Calculated properties

Formula, Symmetry, Case, Functional, Remark, Result
"free-standing TiO2 in the rutile structure (P42/mnm, (110) slab, thickness = 6 cation layers)", -, "2×1 cell, bare, doped with 1 Ca for Ti and 1 O vacancy per 38 Å² cell, dopants in the second cation layer", one-shot HSE06 on r²SCAN+rVV10 orbitals and geometries, not checked against measurements; includes a move of the O vacancy to the surface; one-shot gaps come out too wide in this compound; the k-mesh can miss a band edge, E_vac − E_CBM at the surface near the dopants 4.04 eV; E_EA at the face opposite the dopant side 4.35 eV; theoretical VBM–CBM gap (counting any surface states) 4.0 eV
amorphous GaZnO_x (Ga/Zn = 1/2), -, "O atom (neighbours Ga at 1.84 Å (which has 4 O), Zn at 2.03 Å (5 O), Zn at 2.04 Å (5 O), Zn at 2.04 Å (4 O)), defect-free, quenched sample 1, 1 eV broadening, energy scale calibrated to ZnO's measured peak", r²SCAN with half a core hole, such values missed their lab check; a learned potential made the glass, X-ray absorption onset E_onset at the O K edge (0.25 Mb criterion) 532.46 eV; centre of gravity of the oxygen K-edge X-ray absorption spectrum over 528–548 eV 539.14 eV; O K-edge XAS peak position (1st of 2 peaks) 538.3 eV; O K-edge NEXAFS peak energy (2nd peak out of 2) 541.2 eV
gas-phase dissociative electron attachment e⁻ + SiF4(NHMe2) → SiF3(NHMe2) + F⁻, -, -, CCSD(T)//ωB97X-D3(BJ), not checked against measurements, thermochemical threshold at 0 K 3.56 eV
reaction of InF2(H2O)–NHIn(OH)2(H2O) (model compound for InN) with HF and the H3O⁺ ion that cleaves the In–N linkage in water, -, "3 further explicit waters, etchant at 1 mol/L, its parts already together, a path on which the metal first binds the new group", ωB97M-V/C-PCM//B3LYP-D4, "this method missed its lab check; the metal has fewer neighbors than in many solids, so may react far more easily than its film; the metal may hold too few waters; ωB97M-V's barriers on metals are below measured ones; forms with a further bridge, which can be much lower, were left out", Δ‡G at 25 °C (greatest increase from the reactants or any preceding local minimum) 88.0 kJ mol⁻¹; log10 of the pseudo-first-order Eyring rate constant per bond in s⁻¹ at 25 °C and 1 mol/L preassociated etchant -2.6
baddeleyite-type hafnium dioxide, -, "S_O–Va_O pair, on the O site with 3 Hf neighbours at a mean 2.08 Å and the O site with 3 Hf neighbours at a mean 2.08 Å, net spin 1 μB at charge -1 and 0 μB at charge -2", HSE, "it has rearranged away from the named sites; one charge is never the lowest (negative U); such barriers missed their lab check, and real ones can be far lower", "classical barrier to electron trapping by the defect in charge state -1, from configuration-coordinate curves 0.04 eV; Marcus electron-capture barrier, q = -1 0.04 eV"
bare (0001) surface of θ-TaN ending in an Ta layer, -, "ordered monolayer of the thiol C8H18S (R-SH → RS* + ½ H2, R = octyl), 4.48 molecules per nm², 1 per cell", optB88-vdW on rev-vdW-DF2 geometries, this kind of calculation missed its lab check; such changes were mostly too negative; noisy by about 0.05 eV, overlayer-induced change in work function ΔW -1.96 eV
"amorphous mixed oxide of indium, gallium and zinc in the atomic proportions 1:4:1", -, "O atom (neighbours Ga at 1.88 Å (which has 4 O), Ga at 1.93 Å (4 O), In at 2.31 Å (6 O); 2.22 Å from the defect) at an O vacancy (charge +2; the missing O was bonded to 1 Ga and 2 Zn; nearest metals Ga at 2.2 Å, Zn at 2.4 Å, Zn at 2.6 Å, Ga at 3.2 Å and Ga at 3.5 Å)", r²SCAN with half a core hole, such values missed their lab check; a learned potential made the glass; includes a lasting rearrangement of the glass, change in oxygen K-edge X-ray absorption onset energy from that of the same atom without the defect -0.25 eV; O K-edge absorption centroid shift relative to the same atom without the defect 0.13 eV
bare Cu(111), -, "C atom (bonded to O and 2 C; one of 2 alike) of intact adsorbed acetylacetone (enol), coverage 1.14 per nm²", r²SCAN ΔSCF on r²SCAN+rVV10 geometries, not checked against measurements, "core-level C 1s binding-energy shift (relative to C bonded to O and 2 C in gaseous Hacac, C-O 1.25 Å, C-C 1.43 to 1.50 Å, after adding the adsorbate-free surface's work function) -2.16 eV; initial-state part of the C 1s shift (relative to C bonded to O and 2 C in gaseous Hacac, C-O 1.25 Å, C-C 1.43 to 1.50 Å, after adding the adsorbate-free surface's work function) 1.31 eV; final-state (screening) part of the C 1s shift (relative to C bonded to O and 2 C in gaseous Hacac, C-O 1.25 Å, C-C 1.43 to 1.50 Å, after adding the adsorbate-free surface's work function) -3.47 eV"
"amorphous mixed oxide of indium, gallium and zinc in the atomic proportions 2:1:3", -, "O atom (bonded to 2 In and 2 Zn; 2.97 Å from the defect) at an O vacancy (charge 0; the missing O was bonded to 1 In, 1 Ga and 1 Zn; nearest metals Ga at 1.7 Å, Zn at 1.7 Å, In at 2.2 Å, In at 3.0 Å and Zn at 3.3 Å)", LAK on r²SCAN geometries, such values missed their lab check; a learned potential made the glass, C_Q(¹⁷O) 2.80 MHz
hexagonal lanthanum(III) oxide, "P-3m1, trigonal", "Cu_La, net spin 2 μB at charge +2 and 1 μB at charge +1", DD-r²SCAN + one-dimensional multiphonon theory with HSE06 coupling, "it has rearranged away from the named sites; the same atoms are lower as another defect; the host also self-traps holes; from an extrapolated curve; such values missed their lab check badly, and real capture can be far faster", hole capture cross section by direct multiphonon emission at 300 K for the defect in charge state +1 7.8e-17 cm²
Ga2O3 in the amorphous phase, -, "Ga atom (bonded to 4 O; 3.60 Å from the defect) at interstitial H (charge -1; as H on metal; nearest metals Ga at 1.5 Å, Ga at 2.6 Å, Ga at 2.6 Å, Ga at 2.7 Å and Ga at 3.4 Å)", r²SCAN, "not checked against measurements; a learned potential made the glass; usually not the lowest form at this charge; without the cell's charged background, about 0.2 eV higher per unit of positive charge; with the core hole its sign may differ", "Ga 1s binding energy shift in the initial-state approximation, relative to the Ga mean in the pristine film -0.22 eV; Ga 1s binding energy shift in the initial-state approximation, relative to the same atom without the defect -0.03 eV"
2×1-reconstructed Ge(100) with OH and H sharing each dimer and no alternation of the OH side along the row, -, "reaction O-H* + TiCl4 → O-TiCl3* + HCl (first ligand exchange), 1.28 nm² cell", HSE06-D3(BJ)//r²SCAN+rVV10 with a CCSD(T) cluster correction, r2SCAN+rVV10 missed its lab check on barriers, "activation energy from the adsorbed state 0.81 eV; E_TS relative to separated reactants -0.50 eV; reverse activation barrier measured from the adsorbed final state 0.54 eV; E_a,overall incl. desorption (largest energy increase from any state to a later one) 0.81 eV"
GaN (gallium(III) nitride), -, "Sc_Ga–Va_N pair, charge -1, spin 1, about Cs symmetry, nucleus: Sc with 3 N at 2.11 to 2.13 Å, part of the defect and with the most spin", HSE, "transition-metal guests' couplings missed their lab check; the ground state is unsure; the orbital term is left out, and may be large", ⁴⁵Sc HFC principal component A_ii (smallest by absolute value) 4.13 MHz; middle-magnitude principal ⁴⁵Sc HFCC -8.39 MHz; eigenvalue of the hyperfine matrix A(⁴⁵Sc) with the largest absolute value 12.8 MHz; ⁴⁵Sc contact hyperfine coupling due to core spin polarization -27.2 MHz
MgO, Fm-3m, "Cd on Mg's site, charge +1, spin 1/2, about D2h symmetry, nucleus: Cd with 6 O at 2.14 to 2.22 Å, part of the defect, 2.14 Å from the atom with the most spin", PBEsol on HSE06 geometries, the isotropic part lacks core polarization, Fermi contact coupling constant of ¹¹¹Cd 197 MHz; anisotropic ¹¹¹Cd hyperfine coupling constant b (A∥ = a + 2b) 53.9 MHz
"vacancy-compensated Ho-doped Hf0.5Zr0.5O2 (monoclinic, P21/c) with 18.8% Ho on cation sites and 4.69% vacancies on O sites", -, "stress-free, one quasi-random Hf13Zr13Ho6O61 cell", HSE, not checked against measurements; 4f levels left out, theoretical VBM–CBM gap (counting any defect levels) 5.3 eV
the reaction Al(N(CH3)2)3* + ZrCp2Cl2* → Al(N(CH3)2)3Cl* + ZrCp2Cl* on Al-terminated D023-ZrAl3(110), -, -, r²SCAN+rVV10//rev-vdW-DF2, this method puts whole depositions too far uphill, ΔE of reaction with adsorbates at infinite separation -0.09 eV
bilayer of PtSSe (Se-Pt-S from the bottom) on GaS sliding from AbbA BaC to AbbA CbA stacking, -, "sites lettered from the bottom, anions in capitals, strained to a common lattice", r²SCAN+rVV10, not checked against measurements, "cell parameter a 3.591 Å; in-plane strain ε_xx = ε_yy of the GaS layer 0.40 %; biaxial strain imposed on the PtSSe (Se-Pt-S from the bottom) layer -0.44 %; magnitude of the electrostatic potential step across a lone PtSSe layer on this lattice 0.737 V; change in the electrostatic potential jump, upper minus lower vacuum -57.9 mV; switchable 2D polarisation (half the magnitude of the change in vertical dipole per unit area) 0.256 pC/m"
the reaction Al(C2H5)(acac)* → Al(acac)* + C2H5* on Al/Cu-terminated θ-CuAl2(101), -, acac: acetylacetonate, rev-vdW-DF2, this method puts whole depositions too far uphill, ΔE of reaction with adsorbates at infinite separation 0.69 eV
Ir(hfac)(CO)2 adsorbed on Ir(211) precovered with 5.5 H per nm², -, "1.82 nm² cell, hfac: hexafluoroacetylacetonate", rev-vdW-DF2, -, adsorbate Ir–O bond length 2.26 Å; d_max(C-F) within the adsorbate 1.36 Å
CH2CHCH adspecies on the Al termination of Ni2Al3(10-11), -, -, rev-vdW-DF2, this method missed its lab check, energy of formation from CH4(g) and H2(g) 2.18 eV
4H-carborundum, -, "Sc_Si–Si_C pair, 4H polytype, charge 0, spin 1/2, on the quasi-cubic site of C and the quasi-cubic site of Si, about C3v symmetry, nucleus: Si with 4 C at 1.90 Å, 3.22 Å from the atom with the most spin", PBEsol on HSE06 geometries, the isotropic part lacks core polarization, ²⁹Si a_iso -25.2 MHz; ²⁹Si anisotropic hyperfine parameter b (with A∥ = a + 2b) -0.36 MHz
"a-SiOₓ (x = 1.5, Si44O66 model)", -, "one N2 molecule, at one cell's lowest site, centred 3.02 Å from the nearest atom of the undisturbed glass, closest contact N to O 2.94 Å, at rest", r²SCAN+rVV10, the glass is a bond-switching model, net Bader charge on the molecule -0.01 e; molecular bond length d 1.112 Å; Δr_max of the host atoms 0.10 Å; host strain energy 0.01 eV
the first intermediate in the aqueous cleavage of the Hf-O bond of Hf(OH)3-OHf(OH)3 (a cluster model of HfO2) by H3PO4, -, "2 further explicit waters, etchant at 1 mol/L, a path on which the metal first binds the new group; at this point: with the bond whole and a new group other than water on the metal", ωB97M-V/SMD//B3LYP-D4, -, WBI(Hf–O_leaving) 0.84; IAO-derived charge of the hafnium center 1.73 e; q_IAO(leaving O) -0.84 e
an extra Br atom in amorphous Ta2N, -, "in one cell, at the highest saddle of the easiest endless path, with nearby atoms Ta 2.47, Ta 2.51, Ta 2.52, Ta 2.56, Ta 2.58, Ta 2.76 Å away, without zero-point energy", PBEsol on rescaled r²SCAN geometries, "not checked against measurements; a site's energy may be too low, if the glass itself settled; a most stable site has a host atom moved to another place, and a lower one may have been missed; for H in metallic glasses such barriers are mostly above the measured ones; a learned potential made the glass", E_a for diffusion 4.33 eV